DFT results

compound & symmetry & theory & result \\
\hline
AuGe5Te4 & Cm, no. 8 & r2SCAN+rVV10 & density of states at the Fermi level 0.23 per eV per atom \\
LaIrPdGe2 (lanthanum iridium palladium germanide) & P4/nmm, no. 129 & r²SCAN & Pd quadrupolar coupling constant C_Q (absolute value) 87.1 MHz; max. NQR freq. (Pd) 26.1 MHz \\
Rb2Pu(BO3)2 & R-3m & r²SCAN & saturation magnetization 0.28 T \\
Mn6AlP4 (manganese aluminum phosphide) & P-6m2, no. 187 & r²SCAN & bulk modulus B 114 GPa \\